Computed values

Within r²SCAN, EuF2 (space group Fm-3m) is found to have an average volume of europium atoms by Bader partitioning of 18.3 Å³ and an average volume of fluorine atoms by Bader partitioning of 15.3 Å³.
NaBiCrMoO8 (space group I-4) was studied in r²SCAN shifted to the HSE06 gap, where its refractive index at 589 nm (E ⊥ c) equals 2.53 and its refractive index along the c axis at 589 nm equals 2.34.